Simulation summary

MACE-MPA-0 (machine-learned potential) run on Ca1 Cl6 K1 Na1 Sr1 (R3) finished: lowest zone-centre optic mode frequency (negative when imaginary) = 64.77 cm-1